DFT results

Compound & Space group & System & Theory & Remark & Result \\
\hline
Si(110) surface with all other sites capped by H & - & band of the bend of SiH bonded to Ge and two Si (mixed with the bend of SiH bonded to three Si; 2 modes per cell) at the reacting site after the step Cl* + H* → HCl(g) (at two bonded surface atoms (Si-Cl and Ge-H)), simulation cell of 1.3 nm² & DFT (PBEsol) & the product may have lower forms & harmonic vibrational frequency (intensity-weighted average) 578 cm^-1 \\
bare cubic TaN(100), distorted & - & O atom (in C5H7O; bonded to C, and to Ta of the surface) of reacted acetylacetone (enol) (split into C5H7O (on Ta) and OH (on Ta)), coverage 0.65 per nm² & PBEsol ΔSCF on r2SCAN+rVV10 geometries & not checked against measurements; the thin slab distorts; the surface is metastable, as it has a lower form; the slab is probably too thin, so it may be 0.4 eV off; other products may be lower & core-level O 1s binding-energy shift (relative to O bonded to C in gaseous Hacac, after adding the adsorbate-free surface's work function) -2.19 eV \\
otherwise uncovered Si0.5Ge0.5(001)-2×1, commensurate with the silicon lattice at −2.0% strain & - & reaction Cl* + H* → HCl(g) (recombinative desorption) at neighbouring atoms of two dimers in one row (Si-Cl and Si-H), surface supercell of 2.36 nm² & r2SCAN+rVV10 & not checked against measurements; one random arrangement of the alloy & reaction energy ΔE_r to the isolated products 2.65 eV; ΔE_r to the adsorbed product state, prior to desorption 2.24 eV; desorption energy of the gaseous product 0.41 eV \\
gaseous GeOI⁻ & - & singlet, anion of: iodooxogermanium & ωB97X-D3(BJ) & - & q_Hirshfeld(Ge) 0.08 e; q_Hirshfeld(O) -0.56 e; q_Hirshfeld(I) -0.52 e \\
non-crystalline InGaZnO4 formed by cooling at 3 kelvin per picosecond & - & Ga atom (bonded to 4 O; 2.90 Å from the defect) at an O vacancy holding one H (charge -1; as H on metal; the missing O was bonded to 2 In, 1 Ga and 1 Zn; nearest metals Zn at 1.7 Å, Ga at 1.7 Å, In at 2.0 Å, In at 2.3 Å and Zn at 3.2 Å) & DFT (r2SCAN) & not checked against measurements; a learned potential made the glass; it may ionize in a larger cell; metals trap two of the electrons, and in HSE06 such forms are almost never as stable as charge +1; without the cell's charged background, about 0.2 eV higher per unit of positive charge; with the core hole its sign may differ & initial-state chemical shift of the Ga 1s binding energy from its mean in the defect-free film -0.29 eV; defect-induced initial-state shift in the Ga 1s binding energy of the same atom -0.29 eV \\
the gas-phase dissociative ionization e⁻ + SiMe2(SMe) → SiMe(SMe) + CH3⁺ + 2 e⁻ & - & - & ωB97M-V//ωB97X-D3(BJ) & not checked against measurements & thermodynamic threshold (T = 0 K) 11.78 eV \\
4H-silicon carbide & - & nitrogen–hydrogen complex (N_i–H_i), 4H polytype, charge +1, spin 1/2, about Cs symmetry, nucleus: C with 1 H at 1.09 Å, 1 N at 1.35 Å and 2 Si at 1.87 Å, 1.35 Å from the atom with the most spin & hybrid DFT (HSE06) & - & ¹³C hyperfine tensor eigenvalue with the smallest absolute value -29.5 MHz; principal ¹³C hyperfine coupling constant of intermediate magnitude 30.3 MHz; largest-magnitude principal value of the ¹³C hyperfine tensor -32.8 MHz; core-polarization correction to the ¹³C Fermi-contact hyperfine coupling -21.4 MHz \\
3-atom Ta cluster on TiN(111) capped by 1 ML O occupying the N sites of the following layer & - & - & r2SCAN+rVV10 & an idealized termination; this method missed its lab check; reactions weren't searched for, so a lower one may exist & energy of the surface-bond-breaking configuration relative to the lowest-energy intact configuration -3.65 eV \\
reaction NbCp(CO)4* → Nb(cyclo[CCHCHCHCH])(CO)4* + H* on Si-terminated NbSi2(10-12) & - & - & optB88-vdW//rev-vdW-DF2 & this method puts whole depositions too far uphill; the surface itself rearranges & reaction energy at infinite separation of the adsorbed species -0.32 eV \\
B-tantalum pentoxide & - & nitrogen incorporated on the oxygen sublattice (N_O), 8f Wyckoff site, 2 Ta neighbours, mean distance 1.92 Å & DFT (r2SCAN) & this charge state isn't settled & N–O nearest-neighbour bond length for charge +5 1.24 Å; displacement of N from the lattice site in charge state +5 1.82 Å; N–O nearest-neighbour bond length for charge +2 1.32 Å; displacement of N from the lattice site in charge state +2 0.79 Å \\
atomic F adlayer on Al-terminated Al3Ti(110) & - & A = 1.4 nm² & RPBE//rev-vdW-DF2 & not checked against measurements & average formation energy per adsorbate with respect to F2 gas, 0.7 adsorbates/nm² -3.94 eV \\
intact Al–O bond near the amorphous Al2O3/amorphous InGaZnO4 interface & - & 0.3 Å into the amorphous InGaZnO4 from interface 1, total charge 0, reaction: among the atoms of Al-O + HF, a step that breaks In-O, In-O, In-O, In-O, In-O, O-Al and O-H and forms In-F, In-O, In-O, In-O, In-O, O-Al and O-H & RPBE & one path at one site in one model; a more direct path may be much lower; may include a change elsewhere in the stack; not checked against measurements & E_TS relative to neutral site + HF(g) 1.70 eV \\
Cu (copper) & Fm-3m, #225 & freestanding 1.86-nm-thick (111)-oriented thin film, 9 monolayers & DFT (r2SCAN) & - & density of states at the Fermi level 0.294 states/(eV atom) \\
bare (110) face of tungsten & - & reaction Hf(NMe2)4 → C8H23HfN4* + H* (by C-H scission; Hf(NMe2)4 = tetrakis(dimethylamido)hafnium) at a full inhibitor layer of hexanethiol (bound by HexSH → C6H13S* + ½ H2; 6.1 per nm²), 1.48 nm² surface unit cell, gas-phase pressure of 10 Pa & transition-state theory on r2SCAN+rVV10 & not checked against measurements; from a constrained structure, not a true saddle; the inhibitors move aside, over an unknown barrier; with estimated vibrations & Arrhenius activation energy of the reaction from the adsorbed state at 250 °C 9.98 eV; log10 of the prefactor of the reaction from the adsorbed state in s⁻¹ at 250 °C 8.5; log10 of the first-order rate constant for reaction of the adsorbed species, in s⁻¹, at 250 °C -87.6; log10 of the reactive sticking probability at 250 °C -103.6 \\
TS geometry for migration of atomic hydrogen into the NiSi(111) surface terminated by both Ni and Si & - & axes b < a < c, the most weakly bound atom of an adsorbed layer of 10.4 H atoms/nm² (8 per cell), with the others left on the surface, between its most stable site on the surface and that up to 2.15 Å deep & rev-vdW-DF2 & - & z(H) − z(top atoms of clean surface) -0.31 Å; minimum H–Ni interatomic distance 1.60 Å; minimum H–Si interatomic distance 1.96 Å; d(H–H) to the nearest other atom of the adlayer 2.05 Å; partial charge on H from Bader analysis -0.21 e \\
La2Rh2In & P4/mbm, #127 & at the r2SCAN equilibrium geometry & DFT (PBEsol) & - & average Fermi velocity 3.60 ×10⁵ m/s \\
β-Si3N4(0001) (surface groups per nm²: 6.0 Si-H, 6.0 NH) & - & reaction Si-H* + HfCl4 → Si-HfCl3* + HCl, supercell area of 1.50 nm² & r2SCAN+rVV10 & - & Bader charge on the reacting Si atom in the transition state 2.13 e; Bader charge on the reacting H atom in the transition state 0.16 e; Bader charge on the reacting Hf atom in the transition state 2.33 e; Bader charge on the reacting Cl atom in the transition state -0.46 e \\
model native oxide of Cu: Cu2O(100), bridging OH coverage 5.6 per nm² & - & HfCl4 adsorbed, supercell area of 1.43 nm² & r2SCAN+rVV10 & not checked against measurements & E_ads of the molecule (negative = bound) -1.81 eV \\
gas-phase dissociative electron attachment e⁻ + GaCpMe2 → GaCpMe + CH3⁻ & - & - & B2GP-PLYP-D3(BJ)//ωB97X-D3(BJ) & not checked against measurements & thermodynamic threshold (T = 0 K) 3.16 eV \\
monolayer MoS2 with 5.7 × 10¹⁴ cm⁻² of its sulfur atoms replaced by fluorine & - & removal of one surface atom as SF4(g), cell area 1.40 nm² & HSE06//r2SCAN+rVV10 & not checked against measurements; a rebuilt layer, which a real surface needn't reach; an upper bound & energy of removal at the most favourable site found, using surface ligands where any are needed 12.12 eV \\
O2 on the 2×1 reconstructed Ge(100) surface terminated by one H per dimer atom & - & non-dissociative adsorption, θ = 0.78 nm⁻² & r2SCAN+rVV10 & at best metastable, as a reacted form is lower in r2SCAN+rVV10; a bond of the surface opens & net Bader charge of the adsorbate -1.31 e; VL shift upon adsorption 0.21 eV; unsigned net spin moment of the adsorbate by Hirshfeld population analysis 0.00 μB \\
oxygen ad-atom on a free-standing GaTe sheet one layer thick & - & - & rev-vdW-DF2 & - & thermodynamically stable charge state with the Fermi level at mid-gap 0.00 e \\
Hf0.5Zr0.5O2-on-SiO2 dielectric stack on the (001) surface of silicon & - & O atom (bonded to 2 Si at 1.65 to 1.66 Å with an angle of 145°; 1.7 Å from the defect's centre; 0.1 Å into the Si from the Si/SiO2 interface at the channel's upper face) at a Si dangling bond (backed by two Si and one O) (charge 0; spin moment 1 μB; 0.6 Å into the Si from the Si/SiO2 interface at the channel's upper face) in a stack & PBEsol ΔSCF on HSE06 geometries & atoms' shifts narrowly missed their lab check; one small model of the interface; includes this model's interface dipole & initial-state part of the O 1s shift (relative to the mean line inside the amorphous SiO2 on the channel's upper face without the defect) 0.10 eV; final-state (screening) part of the O 1s shift (relative to the mean line inside the amorphous SiO2 on the channel's upper face without the defect) -1.22 eV \\
the aqueous cleavage of the Si-O bond of Si(OSiH3)3-OH (a cluster model of SiO2) by HCl & - & 3 further explicit waters, etchant at 1 mol/L, its parts already together, direct path with no adduct & ωB97M-V/C-PCM//B3LYP-D4 & this method missed its lab check; the change with temperature is unreliable & log10 of the reaction rate per bond in 1/s from the Eyring equation at 80 °C with the preassociated etchant complex at 1 M 0.3 \\